{"formula": "Hf₅Ga₃", "sg": "P6₃/mcm, no. 193", "case": "neutral Hf-site vacancy (V_Hf) (8-fold site), 32-atom cell, Ga-rich", "xc": "DFT-r2SCAN", "formation energy [eV]": 1.87}
{"formula": "Ba₂CaAu", "sg": "R3m, no. 160", "xc": "DFT-PBEsol", "density of states within about 0.2 eV of the Fermi level [states/eV per atom]": 1.146, "mean Fermi velocity [10⁵ m/s]": 2.201}
{"formula": "WMo₅C₃", "sg": "Cm, no. 8", "case": "neutral W-site vacancy (V_W), 36-atom cell", "xc": "r2SCAN+SOC", "density of states within about 0.4 eV of the Fermi level [states/eV per atom]": 0.477}
{"formula": "MnPt5", "sg": "C2/m", "xc": "DFT-HSE06", "remark": "not the ground state; doubtful", "volume [Å³/atom]": 15.2}
{"formula": "Zr₂Ti₂CrN₅", "sg": "I4mm, no. 107", "case": "neutral Zr-site vacancy (V_Zr) (site 2 of 2), 50-atom cell, from the pure elements", "xc": "DFT-PBEsol", "remark": "not the ground state", "formation energy [eV]": 3.36}
{"formula": "In2CrAlO6", "sg": "R3", "xc": "DFT (LDA)", "bulk modulus [GPa]": 200}
{"formula": "(001) B19 VPt surface", "sg": "Pmma, no. 51", "case": "9.5 Å film", "xc": "DFT-PBEsol", "density of states within about 0.2 eV of the Fermi level [states/eV per atom]": 1.279}
{"formula": "(100) RbAu₂AsS₄ surface", "sg": "I222, no. 23", "case": "9.3 Å film", "xc": "HISS", "calculated smallest direct gap [eV]": 2.557}
{"formula": "B1 PuSb", "measured": "ordered moment 0.63 μB (for Pu)", "xc": "DFT-PBEsol", "density of states within about 0.2 eV of the Fermi level [states/eV per atom]": 4.121, "mean Fermi velocity [10⁵ m/s]": 0.679, "spin polarisation near the Fermi level [%]": 97.59, "largest spin moment on one atom [μB]": 4.999}
{"formula": "V₄AuCuC₂", "sg": "P6̄m2, no. 187", "case": "Ni-on-Cu substitution (Ni_Cu), 1 in 4", "xc": "DFT-r2SCAN", "substitution energy [eV]": -0.25}
{"formula": "Cd₄Hg₃Te₇", "sg": "C2, no. 5", "case": "Se-on-Te substitution (Se_Te) (site 5 of 7), 1 in 14", "xc": "DFT-HSE06", "substitution energy [eV]": -0.25}
{"formula": "(111) Mg₆Si₂N surface", "sg": "Fm3̄m, no. 225", "case": "9.8 Å film", "xc": "DFT-r2SCAN", "ionization energy [eV]": 4.04}
{"formula": "Cs₂RbFeF₆", "sg": "Fm3̄m, no. 225", "xc": "PBEsol+SOC", "largest spin moment on one atom [μB]": 4.144, "largest orbital moment on one atom, in size [μB]": 0.014}
{"formula": "NiAgCu₂In₈", "sg": "C222, no. 21", "case": "Cd-on-Cu substitution (Cd_Cu) (next to 8 In and 2 Ni), 1 in 6", "xc": "r2SCAN+rVV10", "density of states within about 0.4 eV of the Fermi level [states/eV per atom]": 0.368}
{"formula": "(112̄0) ZrCrAlC surface", "sg": "P6̄m2, no. 187", "case": "7.7 Å film", "xc": "BLYP", "remark": "doubtful", "net magnetic moment [μB/atom]": 0.20}
{"formula": "MgPd₄Ag₄", "sg": "I4/mmm, no. 139", "xc": "BEEF-vdW", "volume [Å³/atom]": 17.0}
{"formula": "Fe₃As", "sg": "P6₃/mmc, no. 194", "xc": "BEEF-vdW", "net magnetic moment [μB/atom]": 1.88}
{"formula": "(001) Al₁₂Si surface", "sg": "Im3̄, no. 204", "case": "7.6 Å film", "xc": "DFT-r2SCAN", "surface energy [J/m2]": 0.90}
{"formula": "WIr3Co2", "case": "(110) film, about 8 Å thick (on the ordered crystal's own axes), with Ru for the outermost Co", "xc": "DFT-r2SCAN", "density of states within about 0.2 eV of the Fermi level [states/eV per atom]": 1.108, "spin polarisation near the Fermi level [%]": -12.63, "largest spin moment on one atom [μB]": 1.834}
{"formula": "LaRu₂SiAs", "sg": "I4mm, no. 107", "case": "neutral Si-site vacancy (V_Si), 25-atom cell, from the pure elements", "xc": "DFT-PBEsol", "formation energy [eV]": 4.52}
{"formula": "YAu₂Al₂", "sg": "I4/mmm, no. 139", "xc": "MACE-MPA-0 (machine-learned potential)", "volume [Å³/atom]": 20.0}
{"formula": "Cd₈SeTe₇", "sg": "Pmm2, no. 25", "xc": "TASK", "onset of strong absorption (10 per μm) [eV]": 3.131, "reflectance at 589 nm [%]": 21.63, "extinction coefficient at 589 nm": 0.120}
{"formula": "CdHgTe₂", "sg": "Pm, no. 6", "case": "neutral Hg-site vacancy (V_Hg) (site 2 of 3), 24-atom cell, from the pure elements", "xc": "PET-OMAD-S (machine-learned potential)", "formation energy [eV]": 1.69}
{"formula": "Au₃Ag₂Zn₂", "sg": "C2/m, no. 12", "xc": "DFT-HSE06", "calculated band gap [eV]": 0.00}
{"formula": "Sc₄O₅", "sg": "I4/m, no. 87", "case": "neutral H interstitial (Hᵢ), 36-atom cell, Sc-rich", "xc": "DFT-HSE06", "remark": "doubtful: it includes the strain energy of another functional's geometry", "formation energy [eV]": 0.76}
{"formula": "Pb₂ZrNbO₆", "sg": "R3m, no. 160", "xc": "DFT-HSE06", "density of states within about 0.4 eV of the Fermi level [states/eV per atom]": 0.335}
{"formula": "(100) Sc₂Au₆In surface", "sg": "C2/m, no. 12", "case": "8.7 Å film", "xc": "DFT-r2SCAN", "work function [eV]": 3.94}
{"formula": "Na16Ba6N", "sg": "Im-3m", "case": "neutral Ba-on-Na antisite (8-fold site), 46-atom cell", "xc": "DFT-r2SCAN", "mean outward shift of the defect site's first shell of neighbours [Å]": 0.180, "largest shift of a host atom [Å]": 0.205}
{"formula": "MgAu₈Al₂", "sg": "P1̄, no. 2", "xc": "HISS", "density of states within about 0.4 eV of the Fermi level [states/eV per atom]": 0.190}
{"formula": "CaInClBr₂", "sg": "Cmcm, no. 63", "xc": "DFT-r2SCAN", "formation energy [eV/atom]": -1.89}
{"formula": "Ag₅Cu₆Al", "sg": "Cm, no. 8", "case": "neutral H interstitial (Hᵢ), 36-atom cell", "xc": "DFT-r2SCAN", "largest shift of a host atom [Å]": 0.113}
{"formula": "Cs2ZnSnTe4", "sg": "I-42m", "case": "(100) surface, 9.0 Å film", "xc": "HSE12s+SOC", "calculated smallest direct gap [eV]": 1.973}